DFT results

Mo3ReS5Se3 in #156, +1.6% biaxial strain in the (0001) plane | LDA | largest single-site spin moment (m_max): 0.000 Bohr magnetons
chromium tribromide (CrBr3), two-dimensional crystal, +0.5% biaxial strain in its plane | PBE | largest single-site spin moment (m_max): 2.780 Bohr magnetons | E_strain: 0.122 meV/atom | average in-plane stress (tensile positive): 0.194 N/m
Sb2FeGaO6 in #146 | PBE | largest single-site spin moment (m_max): 3.939 Bohr magnetons
Rb2K2Cr2O5 in #14 | PBE+U | largest single-site spin moment (m_max): 2.950 Bohr magnetons
cubic lanthanum cobaltite | HSEsol (remark: doubtful) | largest single-site spin moment (m_max): 0.006 Bohr magnetons
InFeMo2O8 in #1 | r²SCAN | largest single-site spin moment (m_max): 3.730 Bohr magnetons
KTlCr2F6 in Fm-3m, +1% biaxial strain in the (001) plane | LDA | largest single-site spin moment (m_max): 3.144 Bohr magnetons
LiZnVO4 in P4122 | r²SCAN | largest single-site spin moment (m_max): 0.000 Bohr magnetons
Mo2Ni6P3 in #59 | PBE | largest single-site spin moment (m_max): 0.000 Bohr magnetons
LiCo2P2O8 in C2 | PBE+U | largest single-site spin moment (m_max): 3.040 Bohr magnetons
EuSrAsI in R3m | PBEsol | largest single-site spin moment (m_max): 6.600 Bohr magnetons
WFeCu2Sb2 in #99, +1.5% uniaxial strain along [110] | PBE | largest single-site spin moment (m_max): 2.012 Bohr magnetons
CdCl2-type nickel chloride, -1.5% biaxial strain in the (0001) plane | B3LYP | largest single-site spin moment (m_max): 1.577 Bohr magnetons; vs lab value: unstrained NiCl2 (CdCl2 type, R-3m): ordered moment = 2.11 μB (for Ni)
V2Ni2AgO8 in #14 | PBE+U | largest single-site spin moment (m_max): 1.790 Bohr magnetons
AgNiW2O8 in #15 | PBE+U | largest single-site spin moment (m_max): 1.810 Bohr magnetons
HfNbTi2O8 in #89 | LDA | largest single-site spin moment (m_max): 0.347 Bohr magnetons
NaAgCr2F8 in #71 | HSE06 | largest single-site spin moment (m_max): 2.394 Bohr magnetons
Bi2FeAlO6 in #146, +0.8% biaxial strain in the (11-20) plane | revTPSS | largest single-site spin moment (m_max): 3.989 Bohr magnetons
NaLi3V4O12 in #5 | r²SCAN | largest single-site spin moment (m_max): 0.000 Bohr magnetons
Na4Tl2Fe3O6 in #15 | PBE+U | largest single-site spin moment (m_max): 3.690 Bohr magnetons
VSeTe, two-dimensional crystal, +1% uniaxial strain along a shortest lattice vector | r2SCAN+rVV10 | largest single-site spin moment (m_max): 1.248 Bohr magnetons | E_strain: 0.715 meV/atom | σ2D (uniaxial, tensile positive): 0.663 N/m
Ba2Ni3As2P2 in #72 | PBE | largest single-site spin moment (m_max): 0.000 Bohr magnetons
Mo3ReS8 in #187, +1.5% biaxial strain in the (0001) plane | PBE+D3(BJ) | largest single-site spin moment (m_max): 0.284 Bohr magnetons | E_strain: 4.260 meV/atom | mean in-plane stress σ∥ (positive = tensile): 2.881 GPa
Sr4Fe6SbO12 in Fmm2 | PBE+U | largest single-site spin moment (m_max): 4.200 Bohr magnetons